{"compound": "LiCa2AlSe4", "space_group": "I-4", "method": "PET-MAD-S 1.6 (machine-learned potential)", "lowest Γ-point phonon frequency excluding acoustic modes (imaginary reported as negative) [cm^-1]": 65.02}
{"compound": "TaV₂Ti₂Si₁₀", "space_group": "I4/mmm", "method": "MACE-MPA-0 (machine-learned potential)", "lowest Γ-point phonon frequency excluding acoustic modes (imaginary reported as negative) [cm^-1]": 72.58}
{"compound": "MgPb2ZnTe4", "space_group": "Pmm2", "method": "PET-OMAD-S (machine-learned potential)", "lowest Γ-point phonon frequency excluding acoustic modes (imaginary reported as negative) [cm^-1]": 21.61}
{"compound": "PbHg3Te4", "space_group": "I-42m", "method": "SevenNet-0 (machine-learned potential)", "lowest Γ-point phonon frequency excluding acoustic modes (imaginary reported as negative) [cm^-1]": 13.03}
{"compound": "Nb4AlGeC2", "space_group": "P-6m2", "method": "PET-OMat-S (machine-learned potential)", "lowest Γ-point phonon frequency excluding acoustic modes (imaginary reported as negative) [cm^-1]": 86.77}
{"compound": "La2Cu4P3", "space_group": "I-4m2", "method": "DFT (r2SCAN)", "lowest Γ-point phonon frequency excluding acoustic modes (imaginary reported as negative) [cm^-1]": 13.53}
{"compound": "GaIn3P2Sb2", "space_group": "Amm2", "method": "DFT (PBEsol)", "lowest Γ-point phonon frequency excluding acoustic modes (imaginary reported as negative) [cm^-1]": 33.97}
{"compound": "Sr₃CuRuO₆", "space_group": "C2/c", "method": "PET-OMat-S (machine-learned potential)", "lowest Γ-point phonon frequency excluding acoustic modes (imaginary reported as negative) [cm^-1]": 90.85}
{"compound": "Cu4Si", "space_group": "I4/m", "method": "HSE12", "lowest Γ-point phonon frequency excluding acoustic modes (imaginary reported as negative) [cm^-1]": 119.3}
{"compound": "ordered InP₀.₅As₀.₅", "space_group": "P3m1", "method": "DFT (r2SCAN)", "lowest Γ-point phonon frequency excluding acoustic modes (imaginary reported as negative) [cm^-1]": 38.51}
{"compound": "Ir4Zn3Sn", "space_group": "I4/mmm", "method": "SevenNet-0 (machine-learned potential)", "lowest Γ-point phonon frequency excluding acoustic modes (imaginary reported as negative) [cm^-1]": 60.74}
{"compound": "Ge₂SnS₃", "space_group": "P3̄m1", "method": "BEEF-vdW", "lowest Γ-point phonon frequency excluding acoustic modes (imaginary reported as negative) [cm^-1]": -127.3}
{"compound": "Co₄Pd₃Ni₃", "space_group": "P3m1", "method": "EAM (force field)", "lowest Γ-point phonon frequency excluding acoustic modes (imaginary reported as negative) [cm^-1]": 33.42}
{"compound": "HfVMoGa₄", "space_group": "I4̄m2", "method": "PET-OMAD-S (machine-learned potential)", "lowest Γ-point phonon frequency excluding acoustic modes (imaginary reported as negative) [cm^-1]": 91.52}
{"compound": "Zr₄CuAl", "space_group": "P4/mmm", "method": "PET-OMat-S (machine-learned potential)", "lowest Γ-point phonon frequency excluding acoustic modes (imaginary reported as negative) [cm^-1]": 84.31}
{"compound": "LaAuPb", "space_group": "P6₃mc", "method": "DFT (PBEsol)", "lowest Γ-point phonon frequency excluding acoustic modes (imaginary reported as negative) [cm^-1]": 55.66}
{"compound": "PtAu4Ag4", "space_group": "I4/mmm", "method": "PET-MAD-S 1.6 (machine-learned potential)", "lowest Γ-point phonon frequency excluding acoustic modes (imaginary reported as negative) [cm^-1]": 70.89}
{"compound": "K₂NbVS₄", "space_group": "P6̄m2", "method": "DFT-LDA", "lowest Γ-point phonon frequency excluding acoustic modes (imaginary reported as negative) [cm^-1]": 60.57}
{"compound": "RbAg3Br6", "space_group": "Cmmm", "method": "PET-MAD-S 1.6 (machine-learned potential)", "lowest Γ-point phonon frequency excluding acoustic modes (imaginary reported as negative) [cm^-1]": -36.55}
{"compound": "wurtzite indium nitride", "space_group": "P6₃mc", "system": "+1.5% biaxial strain parallel to (0001)", "method": "DFT-LDA", "lowest Γ-point phonon frequency excluding acoustic modes (imaginary reported as negative) [cm^-1]": 87.87}
{"compound": "Nb2CrMn3Co6", "space_group": "C2/m", "method": "PET-OMat-S (machine-learned potential)", "lowest Γ-point phonon frequency excluding acoustic modes (imaginary reported as negative) [cm^-1]": 106.7}
{"compound": "RuNiAl", "space_group": "P3m1", "method": "DFT (PBEsol)", "lowest Γ-point phonon frequency excluding acoustic modes (imaginary reported as negative) [cm^-1]": 73.70}
{"compound": "potassium pentasulfide (K₂S₅)", "space_group": "C2/m", "method": "DFT (PBEsol)", "lowest Γ-point phonon frequency excluding acoustic modes (imaginary reported as negative) [cm^-1]": -101.7, "average electronic part of the relative permittivity": 7.223, "n∞ (orientational average)": 2.688}
{"compound": "KInAs", "space_group": "C2/m", "method": "MACE-MPA-0 (machine-learned potential)", "lowest Γ-point phonon frequency excluding acoustic modes (imaginary reported as negative) [cm^-1]": 66.46}
{"compound": "Ni₄Sn", "space_group": "R3̄m", "method": "DFT (r2SCAN)", "lowest Γ-point phonon frequency excluding acoustic modes (imaginary reported as negative) [cm^-1]": 81.58}
{"compound": "YCuO₃", "space_group": "R3̄c", "method": "SevenNet-0 (machine-learned potential)", "lowest Γ-point phonon frequency excluding acoustic modes (imaginary reported as negative) [cm^-1]": -96.41}
{"compound": "Li₂FeO₄", "space_group": "Cmcm", "method": "PET-OMat-S (machine-learned potential)", "remark": "not the ground state", "lowest Γ-point phonon frequency excluding acoustic modes (imaginary reported as negative) [cm^-1]": 88.74}
{"compound": "Ru₄IrCu₃Al₈", "space_group": "Amm2", "method": "PET-OMat-S (machine-learned potential)", "lowest Γ-point phonon frequency excluding acoustic modes (imaginary reported as negative) [cm^-1]": 86.82}
{"compound": "PtPd2Cu", "space_group": "P4/mmm", "method": "EAM (force field)", "lowest Γ-point phonon frequency excluding acoustic modes (imaginary reported as negative) [cm^-1]": 124.1}
{"compound": "ordered CdS₀.₅Se₀.₂₅Te₀.₂₅", "space_group": "P3m1", "system": "under uniaxial strain of -1% in the [0001] direction", "method": "DFT (r2SCAN)", "lowest Γ-point phonon frequency excluding acoustic modes (imaginary reported as negative) [cm^-1]": 24.44}
{"compound": "Fe₂CoNi₉", "space_group": "P4/mmm", "method": "MACE-MPA-0 (machine-learned potential)", "lowest Γ-point phonon frequency excluding acoustic modes (imaginary reported as negative) [cm^-1]": 111.1}
{"compound": "Ti₈AgAuAl₆", "space_group": "I4/mmm", "method": "MACE-MPA-0 (machine-learned potential)", "lowest Γ-point phonon frequency excluding acoustic modes (imaginary reported as negative) [cm^-1]": 71.76}